Computed values

DFT (r2SCAN) predicts that epsilon-O₅PV (space group Cc) has a hole mass (at 8° from a) of 2.2 m_e, a hole mass (along b) of 2.7 m_e and a hole mass (at 8° from the normal to the ab plane) of 5.5 m_e.
DFT (r2SCAN) predicts that F₉K₃NaPd₂ (space group P3̄m1) has a hole mass (in the ab plane) of 49 m_e.
r²SCAN+rVV10 predicts that Ca4SbAsI2 (space group P2/m) has a hole mass (along b) of 0.32 m_e, a hole mass (at 10° from the normal to the ab plane) of 3.2 m_e and a hole mass (at 10° from a) of 5.0 m_e.
r²SCAN+U predicts that BaO₁₂Ti₆ (space group P1̄) has a hole mass (at 9° from [110]) of 3.4 m_e, a hole mass (at 6° from the normal to the ab plane) of 18 m_e and a hole mass (at 7° from [1−10]) of 30 m_e.
r²SCAN+rVV10 predicts that C₁₃H₂₃N₃O₃ (space group P1) has a hole mass (at 7° from a) of 4.4 m_e, a hole mass (at 15° from c) of 9.8 m_e and a hole mass (at 15° from the normal to the ac plane) of 27 m_e.
DFT (r2SCAN) predicts that N₂NaPa (space group R3̄m) has a hole mass (in the ab plane) of 0.75 m_e and a hole mass (along c) of 3.8 m_e.
DFT (r2SCAN) predicts that Ag₂S₅Sr₂Zr (space group C2/m) has a hole mass (along b) of 0.37 m_e, a hole mass (at 12° from c) of 0.64 m_e and a hole mass (at 12° from the normal to the bc plane) of 2.3 m_e.
r²SCAN+rVV10 predicts that C₄H₄O₅N (space group P1̄) has a hole mass (at 15° from b) of 4.5 m_e, a hole mass (at 20° from [101]) of 9.4 m_e and a hole mass (at 19° from [11−1]) of 34 m_e.
DFT (r2SCAN) gives AlLaO₄Sr (space group I4mm) a hole mass (in the ab plane) of 2.3 m_e and a hole mass (along c) of 1.4 m_e.
r²SCAN+U predicts that AsLiO₅V (space group Pnma) has a hole mass (along b) of 5.0 m_e.
r²SCAN+rVV10 gives KTaSBr4 (space group C2) a hole mass (along b) of 1.4 m_e, a hole mass (at 3° from the normal to the bc plane) of 3.2 m_e and a hole mass (at 3° from c) of 8.4 m_e.
r²SCAN+rVV10 predicts that CaSe₂Te₂Y₂ (space group P2/m) has a hole mass (at 3° from a) of 0.47 m_e, a hole mass (along b) of 0.64 m_e and a hole mass (at 3° from the normal to the ab plane) of 1.1 m_e.
r²SCAN+rVV10 gives B₂O₆Pb₃ (space group C2/m) a hole mass (at 5° from c) of 0.59 m_e, a hole mass (along b) of 1.7 m_e and a hole mass (at 5° from the normal to the bc plane) of 4.3 m_e.
DFT (r2SCAN) predicts that Cu₂HgS₃SiTe (space group Cm) has a hole mass (along b) of 0.44 m_e, a hole mass (at 11° from the normal to the bc plane) of 0.89 m_e and a hole mass (at 11° from c) of 4.7 m_e.
r²SCAN+rVV10 gives In₂(C₂O₄)₃·6H₂O (space group P2₁/c) a hole mass (at 10° from a) of 7.2 m_e, a hole mass (at 10° from the normal to the ab plane) of 26 m_e and a hole mass (along b) of 37 m_e.
DFT (r2SCAN) gives CuNaS₄Sm₂ (space group Cmcm) a hole mass (along a) of 0.44 m_e, a hole mass (along c) of 1.7 m_e and a hole mass (along b) of 11 m_e.
r²SCAN+rVV10 gives C₈H₈CoN₄O₂S₂ (space group P2₁/c) a hole mass (along a) of 1.3 m_e and a hole mass (along b) of 19 m_e.
DFT (r2SCAN) gives AlGaSe₄Zn (space group I4̄) a hole mass (in the ab plane) of 0.92 m_e and a hole mass (along c) of 0.91 m_e.
r²SCAN+rVV10 predicts that BiS₃SnTl (space group P2₁/m) has a hole mass (along b) of 0.27 m_e, a hole mass (at 14° from a) of 0.31 m_e and a hole mass (at 14° from the normal to the ab plane) of 1.2 m_e.
DFT (r2SCAN) gives Li5AsS4Br2 (space group Amm2) a hole mass (along b) of 0.88 m_e, a hole mass (along c) of 3.9 m_e and a hole mass (along a) of 5.7 m_e.
DFT (r2SCAN) gives ZnBeS2 (space group P-4m2) a hole mass (in the ab plane) of 0.63 m_e and a hole mass (along c) of 0.75 m_e.
r²SCAN+rVV10 predicts that GeAs4Te7 (space group P-3m1) has a hole mass (in the ab plane) of 0.25 m_e and a hole mass (along c) of 0.18 m_e.
r²SCAN+U predicts that CrO₄P (space group Pnma) has a hole mass (along c) of 4.3 m_e, a hole mass (along a) of 6.2 m_e and a hole mass (along b) of 22 m_e.
DFT (r2SCAN) gives Cr₂H₆In₃KO₁₄ (space group R3̄m) a hole mass (in the ab plane) of 0.84 m_e and a hole mass (along c) of 24 m_e.
DFT (r2SCAN) gives KGd(SO4)2 (space group P-1) a hole mass (at 2° from b) of 3.2 m_e and a hole mass (at 9° from [101]) of 23 m_e.
DFT (r2SCAN) gives MgO₁₂Pb₄Ti₂W (space group I4/mmm) a hole mass (in the ab plane) of 0.54 m_e and a hole mass (along c) of 0.47 m_e.
DFT (r2SCAN) gives CdF₁₀Sr₄ (space group I4/m) a hole mass (in the ab plane) of 17 m_e and a hole mass (along c) of 3.9 m_e.
r²SCAN+rVV10 gives ordered SbTe₀.₅S₂.₅ (space group Cmcm) a hole mass (along a) of 0.17 m_e, a hole mass (along b) of 1.4 m_e and a hole mass (along c) of 2.3 m_e.
DFT (r2SCAN) gives Li₈S₆Sb (space group R3̄) a hole mass (in the ab plane) of 14 m_e and a hole mass (along c) of 15 m_e.
r²SCAN+rVV10 predicts that C₂₄H₁₂B₂N₄O₄ (space group P1̄) has a hole mass (at 18° from [110]) of 6.9 m_e, a hole mass (at 13° from [1−11]) of 24 m_e and a hole mass (at 10° from [1−1−1]) of 44 m_e.
r²SCAN+U predicts that Fe₂O₇P₂ (space group P1̄) has a hole mass (at 39° from the normal to the bc plane) of 35 m_e and a hole mass (at 38° from c) of 48 m_e.
DFT (r2SCAN) gives La2CuSbS5 (space group Ima2) a hole mass (along a) of 1.2 m_e, a hole mass (along b) of 3.9 m_e and a hole mass (along c) of 4.0 m_e.